First-principles data

Formula & Space group & System & Theory & Result \\
\hline
Ca$_2$Pd$_3$Si & R-3m & Ge$_{\mathrm{Si}}$, 1/4 substitution & PBEsol & substitution energy 0.1 eV \\
Cu$_2$GeS$_3$ & Cmc2$_1$ & Sn$_{\mathrm{Ge}}$, 1/6 substitution & r2SCAN & lattice parameter along the a axis 11.15 Å; b lattice parameter 6.464 Å; cell parameter along the c axis 6.184 Å; average nearest-neighbor distance at the 4-coordinate dopant site 2.432 Å; per-atom volume change ΔV/V$_0$ 1.537 % \\
KRhSe$_2$ & P-3m1 & - & HSE06 & effective mass of electrons 0.35 m0 \\
VFe4S4 & I4/m & - & PBEsol & average DOS within approximately ±0.4 eV of the Fermi level 0.848 states/eV per atom; spin polarisation of the electronic states near the Fermi level -7.72 %; largest on-site spin moment 0.897 Bohr magnetons; mixing enthalpy with respect to I4/m V$_5$S$_4$ and I4/m Fe$_5$S$_4$ 37.98 meV per atom \\